Calculated properties

Formula	Space group	Case	Functional	Remark	Result
Cu2S	P4_32_12	S-site As, in the growth limit that most favours this defect	r²SCAN with HSE06 band edges	further charges may be stable	formation energy with Fermi level in mid gap 0.80 eV
AlGeO3	P-31m	Cl on O's site	DD-RSH-CAM	further charges may be stable	transition level above valence band (+1/-1) 4.92 eV; transition level below conduction band (+1/-1) 1.94 eV
CdZn3S4	P-43m	S self-interstitial, in the growth limit that most favours this defect	r²SCAN with HSE06 band edges	-	formation energy with Fermi level in mid gap 2.00 eV
Gd1.167Y1.833GaO6	Cmc2_1	randomly substituted solid solution	r2SCAN	-	mean sizes of spin moments in atomic spheres (Gd) 6.84 μB
ZnSiAsP	Cc	(20-1) slab, terminated by ZnP over SiAs, from the bulk band edges	r2SCAN	-	electron affinity 3.90 eV
BaSiO3	P2_12_12_1	O-site N, 4a position with (x, y, z) = (0.18, 0.28, 0.54)	r²SCAN with HSE06 band edges	-	zero phonon line (electron capture at charge 0) 4.02 eV; relaxation energy (electron capture at charge 0) 1.21 eV; mean phonon energy (electron capture at charge 0) 77 meV; lower bound on the Huang Rhys factor (electron capture at charge 0) 15.7; classical barrier to nonradiative capture (electron capture at charge 0) 1.64 eV; emission peak if radiative (electron capture at charge 0) 2.82 eV
Bi2Ga4O9	Pbam	(001) slab, terminated by a half layer of Bi2O2 over 2 O	r2SCAN	-	outer atoms move out from slab middle (Bi) -0.16 Å; outer atoms move out from slab middle (O) 0.00 Å
Co4Si	I4/m	(121) slab, terminated by Co4Si over Co4Si	r2SCAN	-	outer atoms move out from slab middle (Co) -0.07 Å; outer atoms move out from slab middle (Si) 0.04 Å
Sr2Bi2Se5	P-3m1	(0001) surface, ending in Se over Bi, from the bulk band edges	HSE06	-	ionization potential 6.14 eV
Cu2CdSnTe4	I-42m	Sn-site Sb, in the growth limit that most favours this defect	r²SCAN+rVV10 with HSE06 band edges	-	formation energy with Fermi level in mid gap 0.75 eV
BaCu(SeO3)2	Pmn2_1	(100) slab, terminated by Cu over 2 O, from the bulk band edges	HSE06	-	electron affinity 3.85 eV
Sc3GaO6	R-3	self-localized electron	r2SCAN	-	trapping energy 0.24 eV; level below conduction band 0.78 eV; distortion energy 0.54 eV